formula & space group & system & method & remark & specific surface energy [J/m2] \\
\hline
tetragonal Hf$_3$Mn$_2$Ag(110) & P4/mmm & 6.6 Å thick layer & WC & doubtful: it includes the strain energy of another functional's geometry & 2.24 \\
monoclinic Sr$_2$N$_2$F(010) & C2/c & 4.2 Å thick layer & PET-MAD-S 1.6 (machine-learned potential) & - & 0.76 \\